Calculated properties

[r2SCAN+rVV10] Ba₂HBr₂F (space group P-4m2), for T = 600 K: median phonon MFP for thermal transport = 7.8 nm, median group speed of heat-conducting phonon modes = 1.7 km s⁻¹, thermal-conductivity-weighted median phonon lifetime = 4.6 ps
[DFT-r2SCAN] ytterbium oxysulfide (Yb₂O₂S) (space group P-3m1), for T = 600 K: median phonon MFP for thermal transport = 31 nm, median group speed of heat-conducting phonon modes = 2.3 km s⁻¹, thermal-conductivity-weighted median phonon lifetime = 13 ps
[r2SCAN+U] Y₂CoPdO₆ (space group P2₁/c), for T = 600 K: median phonon MFP for thermal transport = 14 nm, median group speed of heat-conducting phonon modes = 3.1 km s⁻¹, thermal-conductivity-weighted median phonon lifetime = 3.7 ps
[DFT-r2SCAN] yttrium nitride (YN) (space group P6₃/mmc), for T = 300 K: median phonon MFP for thermal transport = 130 nm, median group speed of heat-conducting phonon modes = 3.8 km s⁻¹, thermal-conductivity-weighted median phonon lifetime = 30 ps
[r2SCAN+U] triclinic bismuth nickelate, for T = 300 K: median phonon MFP for thermal transport = 43 nm, median group speed of heat-conducting phonon modes = 2.5 km s⁻¹, thermal-conductivity-weighted median phonon lifetime = 15 ps
[DFT-r2SCAN] CuPt-ordered Ga2AsP (space group R3m), at 600 K: median phonon MFP for thermal transport = 150 nm, median group speed of heat-conducting phonon modes = 2.9 km s⁻¹, thermal-conductivity-weighted median phonon lifetime = 49 ps
[r2SCAN+rVV10] Na₄SnSe₄ (space group P-42₁c), for T = 300 K: median phonon MFP for thermal transport = 10 nm, median group speed of heat-conducting phonon modes = 1.6 km s⁻¹, thermal-conductivity-weighted median phonon lifetime = 5.8 ps
[DFT-r2SCAN] BaGd₂ZnO₅ (space group Pnma), for T = 600 K: median phonon MFP for thermal transport = 15 nm, median group speed of heat-conducting phonon modes = 2.5 km s⁻¹, thermal-conductivity-weighted median phonon lifetime = 5.0 ps
[DFT-r2SCAN] Ag₂BeGeSe₄ (space group I-4), for T = 300 K: median phonon MFP for thermal transport = 10 nm, median group speed of heat-conducting phonon modes = 1.4 km s⁻¹, thermal-conductivity-weighted median phonon lifetime = 7.3 ps
[DFT-r2SCAN] Na₂SnTeO₆ (space group P2₁/c), for T = 300 K: median phonon MFP for thermal transport = 25 nm, median group speed of heat-conducting phonon modes = 3.5 km s⁻¹, thermal-conductivity-weighted median phonon lifetime = 7.1 ps
[r2SCAN+rVV10] K₂PdAs₂ (space group Cmcm), for T = 300 K: median phonon MFP for thermal transport = 18 nm, median group speed of heat-conducting phonon modes = 1.8 km s⁻¹, thermal-conductivity-weighted median phonon lifetime = 9.1 ps
[DFT-r2SCAN] Li₂SrSnS₄ (space group I-42m), for T = 300 K: median phonon MFP for thermal transport = 17 nm, median group speed of heat-conducting phonon modes = 2.4 km s⁻¹, thermal-conductivity-weighted median phonon lifetime = 6.4 ps
[r2SCAN+rVV10] ErSeI (space group Pmmn), for T = 300 K: median phonon MFP for thermal transport = 16 nm, median group speed of heat-conducting phonon modes = 1.5 km s⁻¹, thermal-conductivity-weighted median phonon lifetime = 12 ps
[DFT-r2SCAN] Cs2LiPO4 (space group Cmc21), at 300 K: median phonon MFP for thermal transport = 16 nm, median group speed of heat-conducting phonon modes = 1.9 km s⁻¹, thermal-conductivity-weighted median phonon lifetime = 7.9 ps
[DFT-r2SCAN] WC-type molybdenum mononitride (space group P-6m2), for T = 300 K: median phonon MFP for thermal transport = 22 nm, median group speed of heat-conducting phonon modes = 4.2 km s⁻¹, thermal-conductivity-weighted median phonon lifetime = 5.1 ps
[DFT-r2SCAN] YAg₂InO₄ (space group P-3m1), for T = 600 K: median phonon MFP for thermal transport = 15 nm, median group speed of heat-conducting phonon modes = 2.9 km s⁻¹, thermal-conductivity-weighted median phonon lifetime = 5.1 ps
[DFT-r2SCAN] Sr₂ZnPN (space group P2₁/m), for T = 600 K: median phonon MFP for thermal transport = 15 nm, median group speed of heat-conducting phonon modes = 2.5 km s⁻¹, thermal-conductivity-weighted median phonon lifetime = 5.2 ps
[r2SCAN+rVV10] Nd₃Au₃Sb₄ (space group I-43d), for T = 600 K: median phonon MFP for thermal transport = 27 nm, median group speed of heat-conducting phonon modes = 1.9 km s⁻¹, thermal-conductivity-weighted median phonon lifetime = 10 ps
[r2SCAN+rVV10] BaIn₂As₂ (space group P2/m), for T = 300 K: median phonon MFP for thermal transport = 37 nm, median group speed of heat-conducting phonon modes = 1.8 km s⁻¹, thermal-conductivity-weighted median phonon lifetime = 21 ps
[DFT-r2SCAN] Ag₃P₁₁ (space group Cm), for T = 300 K: median phonon MFP for thermal transport = 97 nm, median group speed of heat-conducting phonon modes = 2.6 km s⁻¹, thermal-conductivity-weighted median phonon lifetime = 33 ps
[r2SCAN+U] Cr₂O(PO₄) (space group C2/c), for T = 600 K: median phonon MFP for thermal transport = 4.2 nm, median group speed of heat-conducting phonon modes = 3.5 km s⁻¹, thermal-conductivity-weighted median phonon lifetime = 1.3 ps
[r2SCAN+rVV10] RbVP₂S₇ (space group C2), for T = 600 K: median phonon MFP for thermal transport = 1.3 nm, median group speed of heat-conducting phonon modes = 1.5 km s⁻¹, thermal-conductivity-weighted median phonon lifetime = 0.83 ps
[DFT-r2SCAN] CuFe₂InSe₄ (space group I-42m), for T = 300 K: median phonon MFP for thermal transport = 120 nm, median group speed of heat-conducting phonon modes = 2.1 km s⁻¹, thermal-conductivity-weighted median phonon lifetime = 51 ps
[r2SCAN+rVV10] SrAl₂As₂ (space group R-3m), for T = 300 K: median phonon MFP for thermal transport = 41 nm, median group speed of heat-conducting phonon modes = 2.5 km s⁻¹, thermal-conductivity-weighted median phonon lifetime = 17 ps